DFT results

Formula, System, Method, Remark, Result
low-density a-InGaZnO4 (ρ = 5.53 g/cm³), "In atom (with a share of the trapped electrons; neighbours O at 2.15, 2.21 and 2.26 Å; nearest metal Zn at 3.05 Å; 1.56 Å from the defect) at an O vacancy (charge 0; the missing O was bonded to 2 In and 1 Zn; nearest metals In at 1.6 Å, In at 1.9 Å, Zn at 3.4 Å, Zn at 3.4 Å and Zn at 3.5 Å)", r2SCAN meta-GGA, "such values missed their lab check, which had only other elements; a learned potential made the glass", ¹¹⁵In NMR quadrupolar coupling parameter C_Q -328 MHz; asymmetry parameter of the nuclear quadrupole interaction 0.30
reaction CpH* → (Cp)* + H* on Si-terminated tetragonal MoSi2(112), -, RPBE//rev-vdW-DF2, -, forward activation barrier from the adsorbed reactant 1.09 eV; E_TS − E(gas-phase reactant) 0.24 eV
interstitial O in amorphous Ga-Zn-O with an Ga/Zn atomic ratio of 2/1, "site whose q = 0 relaxed structure is a peroxide, cation distances 1.86 Å (Ga) and 1.92 Å (Ga) for one O, 2.04 Å (Ga) and 2.11 Å (Zn) for the other", r2SCAN meta-GGA, "a learned potential made the glass; not checked against measurements, and a related check on crystals missed; a single hole may be bound too weakly; one site in one model; a lower form of another sort isn't counted", (0/-1) defect level below the bottom of the conduction band 1.47 eV; acceptor ionization energy (0/-1) 0.08 eV
gaseous TaCl2I, name: dichloroiodotantalum, ωB97M-V//ωB97X-D3(BJ), not checked against measurements; a ground state's spin is unsure, first vertical ionization energy 7.63 eV; AIE 7.43 eV; EA_ad 1.63 eV
gas-phase reaction [ZnCl2]2 → 2 ZnCl2, -, ωB97M-V//PBE0-D3(BJ), not checked against measurements, ΔH_diss(298 K) 84.8 kJ mol⁻¹; reaction free energy at 298 K and 1 bar 45 kJ mol⁻¹; reaction free energy at 500 K and 1 bar 17 kJ mol⁻¹; reaction free energy at 700 K and 1 bar -12 kJ mol⁻¹
M-phase (P21/c) Hf0.5Zr0.5O2 (110) film with 10 layers of metal ions and vacuum on both sides, "bare, with alternating planes of hafnium and zirconium", r2SCAN+rVV10, not checked against measurements, average bond length in cation layer 1 from the surface with the higher vacuum level 2.070 angstrom; average bond length in cation layer 2 from the surface with the higher vacuum level 2.129 angstrom; average bond length in cation layer 3 from the surface with the higher vacuum level 2.125 angstrom; average bond length in cation layer 4 from the surface with the higher vacuum level 2.132 angstrom; average bond length in cation layer 5 from the surface with the higher vacuum level 2.133 angstrom; average bond length in cation layer 6 from the surface with the higher vacuum level 2.132 angstrom
zinc blende CdS, Cr substituting for Cd, r2SCAN with HSE06 band edges, this method missed its lab check, upper limit of the stable charge-state range 2 e; lowest value of q among the stable charge states 0.00 e
"wurtzite CoO(0001) with 5.7 bridging OH per nm² (a model of cobalt's native oxide) versus methylated amorphous SiO2 (a model of SiOCH), with 2.8 Si-CH3 and 1.4 OH per nm²", "initial uptake of bis(ethylcyclopentadienyl)ruthenium after the inhibitor butanethiol (100 Pa; a layer with a one-molecule gap in each cell wherever it stays), precursor at 10 Pa", transition-state theory on HSE06-D3(BJ)//r2SCAN+rVV10 (no better than guessing on published processes), "r2SCAN+rVV10 missed its lab check on sticking probabilities; first steps on ideal surfaces, not a film's selectivity; one patch of a glass that a learned potential made; the limits are for a further step that takes 1 s or no time; the slab may have a lower form; this approach missed its lab check on selectivity; uptake on SiOCH may be too high; uptake on oxidised Co may be too low", "lower bound on log₁₀(r_Co,ox/r_SiOCH) for oxidized Co at 150 °C -19.2; upper bound of the log10 uptake-rate ratio of oxidised Co to SiOCH at 150 °C -15.8"